monoclinic hafnium(IV) oxide, complex formed by a Cu interstitial defect and a Zr atom occupying a Hf lattice site (Cu_i–Zr_Hf), most stable geometry for each charge state; DFT-HSE06 (remark: the supercell may bias an open shell's anisotropy; not checked against measurements); lowest principal value of the force dipole tensor at defect charge q = +2, Fermi level at the top of the valence band (positive when it dilates the crystal): 2.7 eV; elastic dipole P_mid (intermediate eigenvalue, positive for outward expansion of the crystal), charge +2, EF = VBM: 10.9 eV; largest eigenvalue of the defect force-dipole tensor at charge +2, with the Fermi level at the valence band edge (positive when the defect expands the lattice): 14.9 eV
tetragonal titanium monoaluminide [P4/mmm], L1₀ structure, [110] tensile loading, all other stress components relaxed; DFT-r2SCAN (remark: past the first instability in r2SCAN); true stress in tension at 7.5% strain: 8.74 GPa; true stress in tension at 10% strain: 10.0 GPa; true stress in tension at 12.5% strain: 10.8 GPa; true stress in tension at 13.9% strain: 10.9 GPa; true stress in tension at 15% strain: 10.9 GPa; true stress in tension at 15.6% strain: 10.7 GPa
wurtzite AlN with Hf on 6.25% of the cation sites and compensating vacancies on 2.08% of the cation sites, (0001) film at -1% biaxial strain, one quasi-random Al44Hf3N48 cell, lowest unconstrained path found for polarization reversal in 48 formula units; r2SCAN+rVV10 (remark: not checked against measurements); polarization reversal barrier: 83.9 meV per formula unit
zinc-blende GaP [F-43m], Mg on Ga's site next to Zn on Ga's site, charge -1, spin 1/2, about Cs symmetry, nucleus: Zn with 4 P at 2.34 to 2.40 Å, part of the defect, 2.36 Å from the atom with the most spin; r2SCAN on HSE06 geometries (remark: probably depends on the cell's size; the isotropic part lacks core polarization); isotropic part of the zinc-67 hyperfine coupling: -13.0 MHz; axial hyperfine parameter b(⁶⁷Zn) (where A∥ = a + 2b): 2.96 MHz